Simulation summary

| Compound | Theory | Remark | Result |
|---|---|---|---|
| the reaction AlH3Br* → AlH3* + Br* on W(110) | harmonic transition-state theory on rev-vdW-DF2 | this method missed its lab check on barriers | log10 of the forward rate coefficient in s⁻¹ at 200 °C 7.2; log10 of the forward rate coefficient in s⁻¹ at 300 °C 8.0; log10 of the forward rate coefficient in s⁻¹ at 400 °C 8.6; common logarithm of the rate constant of the back reaction in s⁻¹ per site, at 300 °C and unit coverages 5.5 |
| unimolecular decomposition PO2F⁻ → O + POF⁻ in vacuum | ωB97M-V//ωB97X-D3(BJ) | not checked against measurements | reaction energy for dissociation at 0 K 5.81 eV |